DFT results

Cu$_{3}$AgHf$_{2}$P$_{4}$ [Cm, No. 8] / HSE06 hybrid DFT / theoretical bandgap: 0.00 eV
PdTl$_{2}$Br$_{2}$Cl$_{4}$ [I4/mmm, No. 139] / DFT (PBEsol) / theoretical bandgap: 0.45 eV
Ba2CaSeO6 [Fm-3m], (110) surface, 5.8 Å film / r2SCAN meta-GGA / theoretical bandgap: 2.25 eV
Hf4Zr4CN [C2/m] / BEEF-vdW / theoretical bandgap: 0.00 eV
InGa$_{3}$Te$_{3}$Se [Cm, No. 8] / rev-vdW-DF2 / theoretical bandgap: 0.23 eV
Y$_{8}$FeGa$_{2}$ [C2/m, No. 12] / HSE06 hybrid DFT / theoretical bandgap: 0.00 eV
In5GaSb6 [C2] / HISS+SOC / theoretical bandgap: 0.31 eV
Au8Al [C2/m], (100) surface, 8.8 Å film / HSE06 hybrid DFT / theoretical bandgap: 0.00 eV
(010) Co$_{2}$PtNi$_{3}$ surface [Amm2, No. 38], 5.1 Å thick film / optPBE-vdW / theoretical bandgap: 0.00 eV
Gd$_{2}$O$_{3}$, (0001) surface slab, ~12 Å thick / HSEsol / theoretical bandgap: 5.17 eV
(110) CrMn$_{2}$Co surface [P4/mmm, No. 123], 4.0 Å thick film / optPBE-vdW (remark: doubtful) / theoretical bandgap: 0.00 eV
(100) Sc$_{3}$NiC$_{4}$ surface [Immm, No. 71], 6.8 Å thick film / HSE06 hybrid DFT / theoretical bandgap: 0.00 eV; vs measured: bulk Sc3NiC4 (Immm): band gap 0 eV (a metal, no gap)